Simulation summary

amorphous In-Zn-O with In:Zn = 5:1, O atom (bonded to 4 In; 2.80 Å from the defect) at an O vacancy (charge +2; the missing O was bonded to 3 In and 1 Zn; nearest metals Zn at 2.5 Å, In at 2.6 Å, In at 2.7 Å, In at 2.7 Å and In at 3.0 Å)
functional: HSE06 on r²SCAN geometries
remark: such values missed their lab check; a learned potential made the glass
¹⁷O quadrupole coupling constant (C_Q): -2.18 MHz

MoO2Cl2 on clean Ge(100)-p(2×2) with buckled dimers, 0.78 intact molecules per nm²
functional: r²SCAN+rVV10
net Bader charge of the adsorbate: -0.64 e
ΔE_vac on adsorption: 0.42 eV

bare Ru(0001) surface, reaction [C4H7O]* + MoCl5 → Cl* + [C4H7O]MoCl4* at a full inhibitor layer of butanal (bound by butanal → C4H7O* + ½ H2; 3.8 per nm²), in-plane cell area 1.57 nm², pressure of the gas 10 Pa
functional: transition-state theory on rev-vdW-DF2//r²SCAN+rVV10
remark: not checked against measurements; from a constrained structure, not a true saddle; the adsorbed precursor is ionized, so this holds only at about one per cell; the rate leaves out the wait in a deeper state, so may be far too fast; the top may be a constrained point on the way into the layer; with estimated vibrations
base-10 logarithm of the per-site net rate in s⁻¹ at 250 °C, assuming no competing reactions: 4.1
base-10 logarithm of the per-site net rate in s⁻¹ at 400 °C, assuming no competing reactions: 4.0
base-10 logarithm of the per-site net rate in s⁻¹ at 550 °C, assuming no competing reactions: 2.1

amorphous SiO2 with 4.1 OH/nm², reaction Hhfac → hfac* + H* (by O-H scission, opening one of the surface's Si-O bonds; Hhfac = hexafluoroacetylacetone (enol)), in-plane cell area 1.45 nm²
functional: HSE06-D3(BJ)//r²SCAN+rVV10
remark: not checked against measurements; one patch of a glass that a learned potential made; the slab has a lower form
energy of the adsorbed products relative to the separated reactants: -0.24 eV

C adsorbed on Co/Si-terminated CoSi2(110), 1.2 C/nm², most stable site
functional: rev-vdW-DF2
vertical position of C above the clean surface's outermost atoms: 0.75 Å
nearest-neighbor C–Si distance: 1.82 Å
nearest-neighbor C–Co distance: 1.92 Å
q_Bader(C): -1.82 e

rock salt AlN with Zn on 6.25% of the cation sites and Mo on 2.08% of the cation sites, stress-free, one quasi-random Al44Zn3MoN48 cell
functional: GGA-PBEsol
remark: the same calculation in r2SCAN+rVV10 missed its lab check
energy relative to the wurtzite phase: 224.8 meV per formula unit

O-site vacancy in amorphous quaternary In–Ga–Zn–O, In:Ga:Zn = 10:1:1, Δμ = 0 relative to ½O2, E_F = CBM, sample 1 with 177 atoms
functional: DD-PBE0
remark: a learned potential made the glass; not checked against measurements
formation energy E^f[X^q] of the lowest-energy site, q = +2: 2.11 eV
formation energy E^f[X^q] of the lowest-energy site, q = 0: 2.51 eV

amorphous Al2O3 with 7.2 OH/nm², BCl3 adsorbed, in-plane cell area 1.11 nm², pressure of the gas 10 Pa
functional: transition-state theory on r²SCAN+rVV10
remark: not checked against measurements; includes a surface proton's move; one patch of a glass that a learned potential made; the slab has a lower form
log10 of the equilibrium site occupancy (fraction of sites) by the intact molecule at 250 °C, neglecting reactions: 0.0

bare (010) surface of β-Ga2O3, reaction Ga(acac)3* + 3 H* (on O) → Ga vacancy holding 3 H + Ga(acac)3(g) at a top Ga atom (originally bonded to 3 O), 1.37 nm² slab cell
functional: rev-vdW-DF2//r²SCAN+rVV10
remark: not checked against measurements; crowded by its periodic images; the surface is metastable, as it has a lower form
desorption energy of the volatile etch product: 3.51 eV

N + K system (two neutral atoms in free space), lowest state found, referenced to the free atoms
functional: scalar-relativistic Hartree-Fock
remark: not checked against measurements
two-body interaction energy at 0.1 Å separation: 9902.4 eV
two-body interaction energy at 0.125 Å separation: 6965.0 eV
two-body interaction energy at 0.15 Å separation: 5153.4 eV
two-body interaction energy at 0.2 Å separation: 3072.3 eV
two-body interaction energy at 0.25 Å separation: 1947.5 eV
two-body interaction energy at 0.3 Å separation: 1293.8 eV

near-surface H diffusion into the Al-terminated RuAl(100) slab, 1.4 × 10¹⁴ H atoms/cm², from the preferred adsorption site to the preferred site up to 2.15 Å below the surface
functional: BEEF-vdW on rescaled rev-vdW-DF2 geometries
remark: not checked against measurements
ZPE-uncorrected overall barrier: 1.44 eV

reduced-density amorphous InGaZnO4 (ρ = 5.53 g cm⁻³), In atom (bonded to 4 O and 1 H; to 4 O without the defect; 1.93 Å from the defect) at an O vacancy holding one H (charge +1; as H on metal; the missing O was bonded to 2 In and 1 Zn; nearest metals In at 1.9 Å, In at 2.0 Å, In at 3.2 Å, Zn at 3.4 Å and In at 3.4 Å)
functional: LAK on r²SCAN geometries
remark: such values missed their lab check, which had only other elements; a learned potential made the glass; includes a lasting rearrangement of the glass
¹¹⁵In C_Q: 214 MHz

single copper atom on the (110) face of molybdenum
functional: r²SCAN+rVV10
d(ad–Mo), shortest, most stable site: 2.50 Å
Δz from the clean surface's topmost atom, at the most stable binding site: 1.89 Å
Bader charge in the most favourable adsorption site: -0.27 e
magnitude of the adatom's Hirshfeld magnetic moment (spin only) at the lowest-energy site: 0.00 μB

gaseous SiF2(NHMe), name: difluoro(methylamido)silicon
functional: ωB97M-V without VV10//ωB97X-D3(BJ)
permanent electric dipole moment: 2.93 D

beta-Si3N4 [P63/m, hexagonal], Si vacancy, net spin moment: 1 μB for charge -1, 0 μB for charge -2
functional: DD-r²SCAN
remark: such values missed their lab check
0 K emission peak width (FWHM) for capture of a CBM electron by the -1 charge state: 0.67 eV
PL FWHM (0 K, hole capture, initial charge -2): 0.55 eV

InMe3 adsorbed on bare bixbyite In2O3(111), 0.56 intact molecules per nm²
functional: ωB97M-V//r²SCAN+rVV10
remark: not checked against measurements; at best metastable, as a reacted form is lower in r2SCAN+rVV10
adsorption energy (negative if bound): -1.61 eV